Simulation summary

[DFT-HSE06] W₅S₇Se₃, Sb on the S site (site 3 of 7) in a sheet, 1 out of 14: electron affinity = 5.21 eV
[DFT-r2SCAN] Mg9In2Sn (P4/mmm), neutral In interstitial, 24-atom cell: maximum change in position of a host atom = 1.007 Å
[DFT-r2SCAN] Pt₂Al (Pnma): a-axis length = 5.413 Å, b = 4.074 Å, c-axis length = 7.941 Å
[DFT-r2SCAN] Ca₅As₃ (P6₃/mcm), Na on the Ca site (14-fold site), 1 out of 20: N(E) within ~0.4 eV of E_F = 0.225 states/eV per atom